Within PBEsol, Hf4ZrCu [P4/mmm] is found to have a DOS near EF (about ±0.2 eV) of 1.060 states/eV per atom, a GH of 48.28 GPa, an E_Hill of 126.8 GPa, an elastic modulus C11 of 190.1 GPa, an elastic modulus C12 of 63.41 GPa and an elastic modulus C13 of 91.77 GPa.